DFT results

Ag₆MgF₁₂ (R3̄, rhombohedral) by r²SCAN+rVV10 -> largest atom-resolved magnetic moment 0.42 μ_B, volume magnetization μ_0M 0.18 T, abs(P(E_F)) 100 %, magnetic energy difference ΔE = E_other − E_FM (lowest-energy other order) 7 meV per magnetic atom
Ag₂MgGeTe₄ (I4̄, tetragonal) by r²SCAN+rVV10 -> calculated density 5.43 g/cc, decomposition energy (negative if stable) 23 meV atom⁻¹, atomisation energy per atom 3.05 eV per atom
In₃GaSb₄ (I4̄2m, tetragonal), (102) facet by r²SCAN+rVV10 -> ionization energy 4.7 eV
Ti₄Cd₂O (C2/m, monoclinic) by r2SCAN -> bulk modulus B_0 115 GPa
Cu₂InBSe₄ (I4̄, tetragonal), (101) facet by HSE06, as a correction to r²SCAN+rVV10 -> ionisation energy calculated with HSE06 5.69 eV, EA (HSE06) 3.93 eV
Zr₄ReO₃(PO₄)(P₂O₇)₃ (P1, triclinic) by r2SCAN -> total magnetic moment per atom 0.0 Bohr magnetons per atom
MgVO₃ (Cmcm, orthorhombic) by HSE06 (remark: the magnetic order is undecided) -> total magnetic moment per atom 0.0 Bohr magnetons per atom
Ir4Si5 (P21/m) by r²SCAN+rVV10 -> total magnetic moment per atom 0.0 Bohr magnetons per atom
Fe₇Ge (I4/mmm, tetragonal), (001) facet by r2SCAN -> γ_surf 1.9 J m-2
AcIr₃Ga₂ (P6/mmm, hexagonal), (112̄1) facet by the study of adsorption in HSE06+D4 (starting from r²SCAN's structures) -> energy of adsorption of hydrogen from D4-corrected HSE06 -1.02 eV
fluorite-type radium fluoride by HSE06 -> theoretical lowest direct bandgap 8.06 eV, theoretical band gap in the presence of spin-orbit coupling 7.59 eV, calculated density 6.69 g/cc, decomposition energy (negative if stable) -885 meV atom⁻¹ [experiment: density 6.74 g/cm³ (CaF2 type, X-ray diffraction)]
Sr24Hf5TiO36 (P-3) by r²SCAN0 -> theoretical band-gap energy 6.0 eV